DFT results

CoNi₂Si₆ (No. 164)
functional: GGA-PBE
density of states within about 0.2 eV of the Fermi level: 0.174 states/eV per atom

(001) Zr₂Ag surface (No. 139), 6.0 Å film
functional: GGA-PBE
work function: 3.82 eV